PBE gives Mg3Se2Te [No. 186] a m_e* of 0.18 m0.